Simulation summary

Zr6CoPt2 (Amm2) was studied in r2SCAN, where its imaginary part of the dielectric constant due to interband transitions at 0.5 eV equals 109, its imaginary part of the dielectric constant due to interband transitions at 0.75 eV equals 75, its imaginary part of the dielectric constant due to interband transitions at 1 eV equals 57, its imaginary part of the dielectric constant due to interband transitions at 1.25 eV equals 36, its imaginary part of the dielectric constant due to interband transitions at 1.5 eV equals 26 and its imaginary part of the dielectric constant due to interband transitions at 2 eV equals 22.

Within r2SCAN, Mg3PdPt2Ga3 (P-62m) is found to have an imaginary part of the dielectric constant due to interband transitions at 0.5 eV of 74, an imaginary part of the dielectric constant due to interband transitions at 0.75 eV of 46, an imaginary part of the dielectric constant due to interband transitions at 1 eV of 46, an imaginary part of the dielectric constant due to interband transitions at 1.25 eV of 43, an imaginary part of the dielectric constant due to interband transitions at 1.5 eV of 32 and an imaginary part of the dielectric constant due to interband transitions at 2 eV of 19.

BaPdInSi2 (I4mm) was studied in r2SCAN, where its imaginary part of the dielectric constant due to interband transitions at 3 eV equals 11 and its imaginary part of the dielectric constant due to interband transitions at 5 eV equals 6.5.

Pt₂CuGe (Cmcm, orthorhombic) was studied in r2SCAN, where its imaginary part of the dielectric constant due to interband transitions at 0.5 eV equals 38, its imaginary part of the dielectric constant due to interband transitions at 0.75 eV equals 35, its imaginary part of the dielectric constant due to interband transitions at 1 eV equals 36, its imaginary part of the dielectric constant due to interband transitions at 1.25 eV equals 24, its imaginary part of the dielectric constant due to interband transitions at 1.5 eV equals 19 and its imaginary part of the dielectric constant due to interband transitions at 2 eV equals 16.

Within r2SCAN, Sr₂Au₃Sn (Imm2, orthorhombic) is found to have an imaginary part of the dielectric constant due to interband transitions at 0.5 eV of 60, an imaginary part of the dielectric constant due to interband transitions at 0.75 eV of 43, an imaginary part of the dielectric constant due to interband transitions at 1 eV of 26, an imaginary part of the dielectric constant due to interband transitions at 1.25 eV of 21, an imaginary part of the dielectric constant due to interband transitions at 1.5 eV of 14 and an imaginary part of the dielectric constant due to interband transitions at 2 eV of 9.5.

Within r2SCAN, HfZr₂Al (P4/mmm, tetragonal) is found to have an imaginary part of the dielectric constant due to interband transitions at 0.5 eV of 68, an imaginary part of the dielectric constant due to interband transitions at 0.75 eV of 60, an imaginary part of the dielectric constant due to interband transitions at 1 eV of 53, an imaginary part of the dielectric constant due to interband transitions at 1.25 eV of 39, an imaginary part of the dielectric constant due to interband transitions at 1.5 eV of 32 and an imaginary part of the dielectric constant due to interband transitions at 2 eV of 23.

Y4RhSb (P21/m) was studied in r2SCAN, where its imaginary part of the dielectric constant due to interband transitions at 3 eV equals 12 and its imaginary part of the dielectric constant due to interband transitions at 5 eV equals 7.5.

Within r2SCAN, SrMnFeP2 (I-4m2) is found to have an imaginary part of the dielectric constant due to interband transitions at 0.5 eV of 9.9, an imaginary part of the dielectric constant due to interband transitions at 0.75 eV of 12, an imaginary part of the dielectric constant due to interband transitions at 1 eV of 13, an imaginary part of the dielectric constant due to interband transitions at 1.25 eV of 9.8, an imaginary part of the dielectric constant due to interband transitions at 1.5 eV of 12 and an imaginary part of the dielectric constant due to interband transitions at 2 eV of 14.